Crystal	Symmetry	System	Theory	Remark	Conduction band minimum below the vacuum level [eV]
(0001)-oriented hexagonal Ba5Er2Al2ZrO13 surface	P6_3/mmc	terminated by a half-occupied layer of BaO, with Al beneath, from the bulk band edges	hybrid DFT (HSE06)	4f levels left out	1.25